Computed values

| compound | space group | system | functional | remark | result |
|---|---|---|---|---|---|
| Zn2SiO5 | Imm2 | boron at the silicon position (B_Si), 1/4 substitution | DFT (LDA) | doubtful | M_tot per cell 0.029 μB; highest spin magnetic moment among all atomic sites 0.209 μB |
| ZnMg3Se4 | I-42m | - | PET-OMat-S (machine-learned potential) | - | formation enthalpy -1.11 eV/atom |
| Au2Ca2AsSb | P3m1 | - | DFT-r2SCAN | - | density of states within about 0.4 eV of the Fermi energy 0.133 states/eV per atom |
| Zn2AgY3Mg3 | P-62m | - | DFT-PBEsol | - | formation enthalpy -0.29 eV/atom |
| Sn3Ag7 | C2/m | - | PET-OMat-S (machine-learned potential) | - | cell volume per atom 20.0 A^3/atom |
| IrTaSr | P4/nmm | - | DFT-r2SCAN | - | unit-cell edge length a 4.525 Å; c-axis lattice parameter 7.531 Å; ρ 9.925 g/cm^3; average nearest-neighbor distance 2.877 Å; average nearest-neighbor distance around Sr (CN = 14) 3.648 Å |
| HfMn6Sn6 | P6/mmm | - | DFT-r2SCAN | doubtful | cell volume per atom 18.8 A^3/atom |
| caesium arsenide (Cs3As) | P6_3cm | tin at the arsenic position (Sn_As), 1/6 substitution | DFT-r2SCAN | - | unit-cell edge length a 11.01 Å; c-axis lattice parameter 11.41 Å; mean distance between the dopant and its 11 nearest neighbours 4.068 Å; change in average atomic volume 4.439 % |
| L21 Co2CrGe | - | - | WC | - | net magnetic moment μ 1.00 μB/atom |
| ZrIBr2 | Ama2 | chlorine at the iodine position (Cl_I), 1/8 substitution | r2SCAN+D3(BJ) | - | lattice parameter b 6.844 Å; c-axis lattice parameter 12.40 Å; mean distance between the dopant and its 2 nearest neighbours 2.576 Å |
| MoTa5 | C2/m | scandium at the tantalum position (Sc_Ta) (site 3 of 3), 1/20 substitution | DFT-PBEsol | - | energy of substitution 0.77 eV |
| InAg2BS4 | I-4 | - | r2SCAN+D4 | - | cell volume per atom 20.0 A^3/atom |
| ruthenium(IV) oxide (RuO2) | P4_2/mnm | silver at the ruthenium position (Ag_Ru), 1/8 substitution | DFT-HSE06 | - | energy of substitution 4.37 eV |
| Hf4Se7Te | P3m1 | P substituting for Se (site 4 of 7), 1 in 21 | rev-vdW-DF2 | - | energy of substitution 1.78 eV |
| Al2InSc3N6 | Pm | magnesium at the scandium position (Mg_Sc) (site 2 of 3), 1/12 substitution | DFT-r2SCAN | - | unit-cell edge length a 5.348 Å; lattice parameter b 3.101 Å; c-axis lattice parameter 7.618 Å; mean distance between the dopant and its 6 nearest neighbours 2.261 Å; change in average atomic volume -0.406 % |
| Hg3MgSeTe3(11-20) surface | R3m | 6.8 Å thin film | HISS | - | E_vac − E_VBM 5.84 eV |
| Ti5RuAlC3 | R3m | - | DFT-r2SCAN | - | unit-cell edge length a 3.040 Å; c-axis lattice parameter 47.30 Å |
| Pb2MgI6 | C2/m | 2D form, 2L | r2SCAN+D3(BJ) | - | calculated minimum direct band gap 3.247 eV |
| Ga4Pd3Ba | P4/mmm | zinc at the gallium position (Zn_Ga), 1/16 substitution | DFT-r2SCAN | - | density of states within about 0.4 eV of the Fermi energy 0.420 states/eV per atom |
| NbSc2LiN4 | Fmm2 | neutral lithium vacancy (V_Li), calculated in a cell of 32 atoms | DFT-PBEsol | doubtful | M_tot per cell 0.424 μB; highest spin magnetic moment among all atomic sites 0.080 μB |
| Sn2BaGe2 | I4/mmm | cesium at the barium position (Cs_Ba), 1/5 substitution | r2SCAN+SOC | - | energy of substitution 1.21 eV |
| Sc2PBi | R-3m | - | BEEF-vdW | doubtful: it includes the strain energy of another functional's geometry | formation enthalpy -1.02 eV/atom |
| SnGeO4 | C2/m | neutral germanium self-interstitial (Ge_i), relative to the pure elements, supercell of 36 atoms | DFT-HSE06 | - | defect formation enthalpy ΔHf -0.06 eV |
| LaSn | P21/m | - | MACE-MPA-0 (machine-learned potential) | - | cell volume per atom 32.2 A^3/atom |
| Na2K2SSe | P4mm | neutral potassium self-interstitial (K_i), calculated in a cell of 24 atoms | DFT-r2SCAN | - | largest host-atom relaxation distance 0.494 Å |
| PtSbSe(110) surface | Pmn2_1 | 9.6 Å thin film | DFT-PBEsol | - | work function 4.68 eV |
| Ni2Se3 | R-3c | (0001) surface, 5.2 Å film | DFT-r2SCAN | - | net magnetic moment μ 0.29 μB/atom |
| RhMg2 | P-62m | silver at the magnesium position (Ag_Mg) (12-fold site), 1/18 substitution | DFT-HSE06 | - | energy of substitution 0.77 eV |
| Al2Ga4P3Sb3 | Pm | neutral antimony vacancy (V_Sb) (next to 1 Al and 3 Ga), calculated in a cell of 24 atoms | B1WC | doubtful | M_tot per cell 0.001 μB; highest spin magnetic moment among all atomic sites 0.001 μB |
| SnGa2Y4Ge3 | Cm | - | MACE-MPA-0 (machine-learned potential) | - | transverse elastic wave velocity in the polycrystal 2.361 km/s; Debye characteristic temperature from elastic data 275.9 K |
| InRu3Sc4 | P4/mmm | zirconium at the scandium position (Zr_Sc), 1/16 substitution | r2SCAN-L | doubtful: it includes the strain energy of another functional's geometry | energy of substitution -0.06 eV |
| Sc2SiSe | R-3m | (11-20) surface, 3.8 Å film | HSE12s | doubtful: this k-mesh is coarse for a metal | electron affinity (EA) 3.69 eV |